{"compound": "C20H20AsF6O4S12", "space_group": "P-1", "method": "r2SCAN+rVV10", "electron occupation of the 2p subshell per carbon atom": 2.5, "EF-referenced center of mass of the occupied C 2p partial DOS [eV]": -6.65, "electron occupation of the 1s subshell per hydrogen atom": 0.6, "EF-referenced center of mass of the occupied H 1s partial DOS [eV]": -6.80, "electron occupation of the 4s subshell per arsenic atom": 0.6, "EF-referenced center of mass of the occupied As 4s partial DOS [eV]": -12.78}
{"compound": "PaAg2Cs2Te4", "space_group": "C2/m", "method": "r2SCAN+rVV10", "electron occupation of the 5p subshell per cesium atom": 6.0, "DOS-weighted average of E − E_VBM over occupied Cs 5p states [eV]": -9.28, "electron occupation of the 4d subshell per silver atom": 9.9, "DOS-weighted average of E − E_VBM over occupied Ag 4d states [eV]": -4.34, "electron occupation of the 6d subshell per protactinium atom": 2.5, "electron occupation of the 5f subshell per protactinium atom": 1.9}
{"compound": "NiTeS", "space_group": "P3m1", "method": "r2SCAN+rVV10", "electron occupation of the 3d subshell per nickel atom": 8.7, "EF-referenced center of mass of the occupied Ni 3d partial DOS [eV]": -2.74, "electron occupation of the 5s subshell per tellurium atom": 1.9, "EF-referenced center of mass of the occupied Te 5s partial DOS [eV]": -11.90, "electron occupation of the 5p subshell per tellurium atom": 3.9, "EF-referenced center of mass of the occupied Te 5p partial DOS [eV]": -3.94}
{"compound": "CuRh2Zr", "space_group": "Fm-3m", "method": "r²SCAN", "electron occupation of the 4d subshell per zirconium atom": 2.9, "EF-referenced center of mass of the occupied Zr 4d partial DOS [eV]": -2.92, "electron occupation of the 4d subshell per rhodium atom": 8.4, "EF-referenced center of mass of the occupied Rh 4d partial DOS [eV]": -2.39, "electron occupation of the 3d subshell per copper atom": 9.7, "EF-referenced center of mass of the occupied Cu 3d partial DOS [eV]": -2.13}
{"compound": "Rb2GdYSe4", "space_group": "P-3m1", "method": "r2SCAN+rVV10", "electron occupation of the 4p subshell per selenium atom": 4.9, "DOS-weighted average of E − E_VBM over occupied Se 4p states [eV]": -1.43}
{"compound": "PbNiSe2O6", "space_group": "Cmc2_1", "method": "r2SCAN+U", "electron occupation of the 4p subshell per selenium atom": 2.1, "DOS-weighted average of E − E_VBM over occupied Se 4p states [eV]": -4.84, "electron occupation of the 2p subshell per oxygen atom": 4.9, "DOS-weighted average of E − E_VBM over occupied O 2p states [eV]": -2.86}
{"compound": "SrRh3C", "space_group": "Pm-3m", "method": "r²SCAN", "electron occupation of the 4d subshell per rhodium atom": 8.3, "EF-referenced center of mass of the occupied Rh 4d partial DOS [eV]": -2.25, "electron occupation of the 2p subshell per carbon atom": 3.2, "EF-referenced center of mass of the occupied C 2p partial DOS [eV]": -5.17}
{"compound": "Ga2Rh5HfY2", "space_group": "P4/mbm", "method": "r²SCAN", "electron occupation of the 4s subshell per gallium atom": 1.1, "EF-referenced center of mass of the occupied Ga 4s partial DOS [eV]": -7.42, "electron occupation of the 4p subshell per gallium atom": 2.1, "EF-referenced center of mass of the occupied Ga 4p partial DOS [eV]": -3.50}
{"compound": "Ba3Na3SbAs2", "space_group": "P-62m", "method": "r2SCAN+rVV10", "electron occupation of the 4s subshell per arsenic atom": 1.8, "DOS-weighted average of E − E_VBM over occupied As 4s states [eV]": -8.94, "electron occupation of the 4p subshell per arsenic atom": 4.9, "DOS-weighted average of E − E_VBM over occupied As 4p states [eV]": -0.93}
{"compound": "Cs3Pu(PO4)2", "space_group": "C2/m", "method": "r2SCAN+U", "electron occupation of the 3p subshell per phosphorus atom": 1.1, "DOS-weighted average of E − E_VBM over occupied P 3p states [eV]": -6.60, "electron occupation of the 2p subshell per oxygen atom": 5.0, "DOS-weighted average of E − E_VBM over occupied O 2p states [eV]": -4.28}
{"compound": "V3CdO7", "space_group": "Pnma", "method": "r2SCAN+U", "electron occupation of the 4d subshell per cadmium atom": 9.9, "DOS-weighted average of E − E_VBM over occupied Cd 4d states [eV]": -7.75, "electron occupation of the 3d subshell per vanadium atom": 3.0, "DOS-weighted average of E − E_VBM over occupied V 3d states [eV]": -3.40, "electron occupation of the 2p subshell per oxygen atom": 4.9, "DOS-weighted average of E − E_VBM over occupied O 2p states [eV]": -3.95}
{"compound": "GaRuMnMg", "space_group": "F-43m", "method": "r²SCAN", "electron occupation of the 4p subshell per gallium atom": 2.8, "EF-referenced center of mass of the occupied Ga 4p partial DOS [eV]": -3.50}
{"compound": "AgICl", "space_group": "C2/m", "method": "r2SCAN+rVV10", "electron occupation of the 4d subshell per silver atom": 9.7, "EF-referenced center of mass of the occupied Ag 4d partial DOS [eV]": -3.52, "electron occupation of the 5p subshell per iodine atom": 5.1, "EF-referenced center of mass of the occupied I 5p partial DOS [eV]": -2.63, "electron occupation of the 3p subshell per chlorine atom": 5.6, "EF-referenced center of mass of the occupied Cl 3p partial DOS [eV]": -2.88}
{"compound": "GaPd3Y3", "space_group": "C2/m", "method": "r²SCAN", "electron occupation of the 4d subshell per yttrium atom": 1.9, "EF-referenced center of mass of the occupied Y 4d partial DOS [eV]": -2.20, "electron occupation of the 4d subshell per palladium atom": 9.3, "EF-referenced center of mass of the occupied Pd 4d partial DOS [eV]": -3.43, "electron occupation of the 4s subshell per gallium atom": 1.2, "EF-referenced center of mass of the occupied Ga 4s partial DOS [eV]": -6.74}
{"compound": "VCu3Ba2S6", "space_group": "C2/c", "method": "r²SCAN", "electron occupation of the 5p subshell per barium atom": 6.0, "DOS-weighted average of E − E_VBM over occupied Ba 5p states [eV]": -13.17, "electron occupation of the 3d subshell per copper atom": 9.7, "DOS-weighted average of E − E_VBM over occupied Cu 3d states [eV]": -2.45, "electron occupation of the 3d subshell per vanadium atom": 3.9, "DOS-weighted average of E − E_VBM over occupied V 3d states [eV]": -3.34}
{"compound": "GaOF", "space_group": "P2_1/c", "method": "r²SCAN", "electron occupation of the 2p subshell per fluorine atom": 5.5, "DOS-weighted average of E − E_VBM over occupied F 2p states [eV]": -3.32}
{"compound": "Ru5WSc2Si2", "space_group": "P4/mbm", "method": "r²SCAN", "electron occupation of the 3d subshell per scandium atom": 1.7, "EF-referenced center of mass of the occupied Sc 3d partial DOS [eV]": -2.69, "electron occupation of the 5d subshell per tungsten atom": 4.6, "EF-referenced center of mass of the occupied W 5d partial DOS [eV]": -3.98, "electron occupation of the 4d subshell per ruthenium atom": 7.5, "EF-referenced center of mass of the occupied Ru 4d partial DOS [eV]": -3.27}
{"compound": "SrYIn", "space_group": "I4/mmm", "method": "r²SCAN", "electron occupation of the 4d subshell per yttrium atom": 2.0, "EF-referenced center of mass of the occupied Y 4d partial DOS [eV]": -1.24, "electron occupation of the 5s subshell per indium atom": 1.4, "EF-referenced center of mass of the occupied In 5s partial DOS [eV]": -5.44, "electron occupation of the 5p subshell per indium atom": 2.9, "EF-referenced center of mass of the occupied In 5p partial DOS [eV]": -1.30}
{"compound": "MgTi", "space_group": "P4/nmm", "method": "r²SCAN", "electron occupation of the 3d subshell per titanium atom": 3.0, "EF-referenced center of mass of the occupied Ti 3d partial DOS [eV]": -1.41}
{"compound": "Pb3Ge5Br16", "space_group": "Cm", "method": "r2SCAN+rVV10", "electron occupation of the 4p subshell per bromine atom": 5.3, "DOS-weighted average of E − E_VBM over occupied Br 4p states [eV]": -2.14}
{"compound": "LaPdSb", "space_group": "P63mc", "method": "r2SCAN+rVV10", "electron occupation of the 5s subshell per antimony atom": 1.5, "EF-referenced center of mass of the occupied Sb 5s partial DOS [eV]": -10.15, "electron occupation of the 5p subshell per antimony atom": 3.7, "EF-referenced center of mass of the occupied Sb 5p partial DOS [eV]": -3.22}
{"compound": "Ra2InNbO6", "space_group": "Fm-3m", "method": "r²SCAN", "electron occupation of the 5s subshell per indium atom": 0.6, "DOS-weighted average of E − E_VBM over occupied In 5s states [eV]": -5.15, "electron occupation of the 5p subshell per indium atom": 0.8, "DOS-weighted average of E − E_VBM over occupied In 5p states [eV]": -3.37, "electron occupation of the 4d subshell per niobium atom": 2.6, "DOS-weighted average of E − E_VBM over occupied Nb 4d states [eV]": -3.04}
{"compound": "L21 InZrPd2", "method": "r²SCAN", "electron occupation of the 4d subshell per palladium atom": 9.2, "EF-referenced center of mass of the occupied Pd 4d partial DOS [eV]": -3.52, "electron occupation of the 4d subshell per zirconium atom": 2.8, "EF-referenced center of mass of the occupied Zr 4d partial DOS [eV]": -2.70, "electron occupation of the 5s subshell per indium atom": 1.1, "EF-referenced center of mass of the occupied In 5s partial DOS [eV]": -6.39}
{"compound": "AgCuLa2As2O2", "space_group": "P-4m2", "method": "r²SCAN", "electron occupation of the 2p subshell per oxygen atom": 4.7, "EF-referenced center of mass of the occupied O 2p partial DOS [eV]": -3.57}